Within PET-OMat-S (machine-learned potential), tetragonal ScAl$_{3}$As$_{4}$S$_{16}$ (I-4, no. 82) is found to have a cell volume per atom of 26.2 Å3/atom.
The Cl$_\text{S}$ defect (next to 1 Mo and 2 Ti) in monoclinic TiMo$_{3}$S$_{2}$Se$_{6}$ (Cm, no. 8) (1 of 4 replaced) was studied in r2SCAN+D3(BJ), where its lattice parameter a equals 26.17 Å, its unit cell dimension b equals 3.295 Å, its c lattice constant equals 5.752 Å, its average distance from the dopant site to its 3 nearest neighbors equals 2.476 Å and its per-atom volume change ΔV/V$_{0}$ equals 0.372 %.
Within DFT-PBEsol, orthorhombic ZrCuGa(010) surface (Pnma, no. 62) (thickness t = 6.2 Å) is found to have a density of states N(E) averaged over approximately E$_{F}$ ± 0.2 eV of 0.920 states/eV per atom.
A sheet of Ga2SeS (R3m) (2 layers) was studied in HSE06@PBE (remark: doubtful), where its electron affinity χ equals 3.33 eV.
The La$_\text{Sr}$ defect in monoclinic SrSb$_{2}$ (P2$_{1}$/m, no. 11) (1 of 8 replaced) was studied in DFT-PBEsol, where its density of states N(E) averaged over approximately E$_{F}$ ± 0.4 eV equals 0.344 states/eV per atom.
A (110) surface slab of Ir$_{4}$Co$_{5}$ (around 11 Å thick, {100} surface in the parent cubic setting) was studied in DFT-HSE06, where its total magnetic moment per atom equals 1.29 μB per atom.
monoclinic ordered W$_{0.4}$Mo$_{0.6}$S$_{0.8}$Se$_{1.2}$ (Cm, no. 8) was studied in r2SCAN+D3(BJ)-ATM, where its m$_{h}$* (harmonic average over directions) equals 0.813 m_0.
Within DFT-PBEsol, orthorhombic ThCrS$_{3}$(100) surface (Pnma, no. 62) (thickness t = 10.6 Å) (remark: not the ground state) is found to have a mean NN distance of 2.442 Å, a slab thickness between the outermost nuclei of 9.654 Å and a shortest interatomic distance of 2.331 Å.